Compound & Case & Functional & Mean bond distance of the stretching bonds [Å] \\
\hline
alpha-cristobalite SiO2 (101) surface carrying 4.9 × 10¹⁴ single silanols/cm² & band of the O-H stretch of hydrogen-bonded OH bonded to Si (one mode per cell) at the reacting site before the step O-MoCl4* + SiH4 → O-MoHCl3* + SiH3Cl (earlier: MoCl5 binds at O-H and loses Cl as HCl), cell covering 1.6 square nanometres & PBEsol & 0.985 \\